NiNbSi₃ (Cmmm), +1.6% axial strain along [001] at fixed cross-section | DFT (LDA) | density of states within about 0.2 eV of the Fermi level 0.506 states/eV per atom
Si₄CSn₃ (R3m) | DFT (LDA) | density of states within about 0.2 eV of the Fermi level 0.163 states/eV per atom
LiIr2AgO6 (R3), +2% uniaxial strain along [11-20], other dimensions held | DFT-PBEsol | density of states within about 0.2 eV of the Fermi level 0.653 states/eV per atom | energy relative to the unstrained cell 3.776 meV/atom | uniaxial stress, positive in tension 6.074 GPa
BiHfMg₂O₆ (R3) | rMS-RPBEl (remark: doubtful: the average over energy may be far from the value at the Fermi level itself, and can even change the other way) | density of states within about 0.2 eV of the Fermi level 0.478 states/eV per atom
Co₄Ru₂MoNb (Cmmm) | DFT-r2SCAN | density of states within about 0.2 eV of the Fermi level 0.825 states/eV per atom
AlCuTi₂ (Pmmm), (001) in-plane biaxial strain of +1.5% | optB88-vdW | density of states within about 0.2 eV of the Fermi level 0.862 states/eV per atom | energy relative to the unstrained cell 4.629 meV/atom | mean in-plane stress, positive in tension 3.231 GPa
Al₂Mg₆Sr (P4/mmm), (001) in-plane biaxial strain of -0.75% | vdW-DF-cx (remark: doubtful) | density of states within about 0.2 eV of the Fermi level 0.392 states/eV per atom
Zr4PtIn3 (P4/mmm) | rVV10 | density of states within about 0.2 eV of the Fermi level 0.730 states/eV per atom
TiVN2 (R-3m), -2.25% biaxial strain in the (0001) plane, other dimensions held | DFT-PBEsol | density of states within about 0.2 eV of the Fermi level 0.547 states/eV per atom | energy relative to the unstrained cell 22.24 meV/atom | mean in-plane stress, positive in tension -18.39 GPa
oxygen difluoride (Fm3̄m) | vdW-DF-cx | density of states within about 0.2 eV of the Fermi level 2.038 states/eV per atom | mean Fermi velocity 1.231 10⁵ m/s | energy relative to the Pnma structure 1181 meV/atom
Fe₂NiSe₄ (C2/m), (001) in-plane biaxial strain of -2.25% | DFT-PBEsol | density of states within about 0.2 eV of the Fermi level 0.762 states/eV per atom | spin polarisation near the Fermi level -0.72 % | largest spin moment on one atom 0.720 μB | energy relative to the unstrained cell 9.944 meV/atom | mean in-plane stress, positive in tension -4.691 GPa
GaAu₃Ca₂ (R3̄m), lattice fixed to that of Ca₂Pd₃Ga | DFT-HSE06 | density of states within about 0.2 eV of the Fermi level 0.334 states/eV per atom | shear modulus (Hill average) 36.75 GPa | Young's modulus (Hill average) 100.1 GPa | elastic constant C11 164.5 GPa | elastic constant C12 89.37 GPa | elastic constant C13 96.29 GPa
MnFe3Ga4 (P4/mmm) | vdW-DF-cx+SOC | density of states within about 0.2 eV of the Fermi level 0.985 states/eV per atom | largest spin moment on one atom 2.193 μB | largest orbital moment on one atom, in size 0.040 μB
TaNbC2 (P-6m2), at 5 GPa | DFT-HSE06 | density of states within about 0.2 eV of the Fermi level 0.276 states/eV per atom | mean Fermi velocity 6.931 10⁵ m/s
PdRhAs (P4/nmm), [100] axis strained uniaxially by +1.6% | DFT-HSE06 | density of states within about 0.2 eV of the Fermi level 0.129 states/eV per atom | energy relative to the unstrained cell 1.802 meV/atom | uniaxial stress, positive in tension 2.333 GPa
NiV (Amm2) | DFT-r2SCAN | density of states within about 0.2 eV of the Fermi level 1.363 states/eV per atom | energy relative to the CsCl type structure -43.54 meV/atom
PdCu5P (P4/mmm) | DFT-r2SCAN | density of states within about 0.2 eV of the Fermi level 0.386 states/eV per atom
Cu₅AgNi (R3m), (0001) in-plane biaxial strain of +2% | DFT (LDA) | density of states within about 0.2 eV of the Fermi level 0.449 states/eV per atom
CdPbTe₂ (Amm2) | MS-PBEl | density of states within about 0.2 eV of the Fermi level 0.160 states/eV per atom
Pd2In3 (P-3m1), -3% biaxial strain in the (10-10) plane | vdW-DF2 | density of states within about 0.2 eV of the Fermi level 0.306 states/eV per atom
Ti₂ZrN₃ (I4/mmm), [110] axis strained uniaxially by -2.25% | TPSS | density of states within about 0.2 eV of the Fermi level 0.380 states/eV per atom
Nb₂PdS₆, isolated sheet | DFT (LDA) | density of states within about 0.2 eV of the Fermi level 0.164 states/eV per atom
Ti₂SiSbTe₂ (P4̄m2), lattice fixed to that of Ti₂SiAsTe₂ | rVV10 | density of states within about 0.2 eV of the Fermi level 0.458 states/eV per atom | shear modulus (Hill average) 36.58 GPa | Young's modulus (Hill average) 92.97 GPa | elastic constant C11 183.3 GPa | elastic constant C12 83.55 GPa | elastic constant C13 33.75 GPa
NbHfF₆ (Fm3̄m) | r2SCAN-L | density of states within about 0.2 eV of the Fermi level 1.388 states/eV per atom